DFT (PBEsol) run on Au4BP [#123] finished: atomic volume = 16.3 Å3/atom
r2SCAN meta-GGA run on W2AuPd3 intermetallic [#25] finished: atomic volume = 15.2 Å3/atom
HSE06 hybrid DFT run on lithium ruthenium bromide Li2RuBr6 [#148] (remark: doubtful: it includes the strain energy of another functional's geometry) finished: formation enthalpy = -1.02 eV per atom
HSEsol run on SrRuTeO6 [#149], uniaxial strain ε = -0.8% along [0001] finished: computed band gap = 1.79 eV
DFT (PBEsol) run on ZrTi2ZnIn2 intermetallic [#139] finished: atomic volume = 18.2 Å3/atom
r2SCAN meta-GGA run on Pb3Zn2Te5 [I-4m2] finished: atomic volume = 38.8 Å3/atom
PET-MAD-S 1.6 (machine-learned potential) run on ordered Rb0.5Na0.5CdP [#99] finished: frequency of the lowest Γ-point optical mode (negative values denote imaginary frequencies) = 71.18 cm-1
DFT (PBEsol) run on AgCuGa2O4 [P-6m2], -3.6% biaxial strain in the (0001) plane, other dimensions held finished: E_strain = 33.77 meV per atom, average in-plane stress (tensile positive) = -14.34 GPa
HSE06 hybrid DFT run on Rb2Na4Ag2SO3 [Pm] (remark: doubtful: the cell and its end members may not have kept one structure) finished: ΔH_mix relative to RbNa2AgO2 (Pnnm) and RbNa2AgS2 (Pnnm) = 16.34 meV per atom
DFT-LDA run on Ca4SnPbTe6 [C2/m] finished: transverse acoustic velocity vT in polycrystalline form = 2.210 km/s, Debye temperature (elastic) = 233.0 K
DFT (PBEsol) run on ordered NbGa0.5Al1.5 [#166], P = 9 GPa finished: atomic volume = 14.6 Å3/atom
MACE-MPA-0 (machine-learned potential) run on B4AsSb3 [#160] finished: frequency of the lowest Γ-point optical mode (negative values denote imaginary frequencies) = 66.75 cm-1